Computed values

HSE06 ΔSCF on r2SCAN+rVV10 geometries run on bare anatase TiO2(101), C atom (bonded to H and 2 C; one of 4 alike) of intact adsorbed benzotriazole, coverage 0.86 per nm² (remark: not checked against measurements) finished: core-level C 1s binding-energy shift (relative to C bonded to H and 2 C in gaseous benzotriazole, a mean over 4 such atoms) = -0.10 eV
PBEsol ΔSCF on r2SCAN+rVV10 geometries run on bare Cu(111), C atom (in C8H24N4Ta; bonded to 3 H and N; one of 8 alike) of the adsorbed product of the step Ta(NMe2)5 → Ta(NMe2)4* + NMe2*, coverage 1.14 per nm² (remark: not checked against measurements; the product may have lower forms; the hole is probably overscreened in this small cell) finished: C 1s binding energy plus the adsorbate-free surface's work function, minus the 1s binding energy of C bonded to 3 H and N in gas-phase Ta(NMe2)5 = 0.40 eV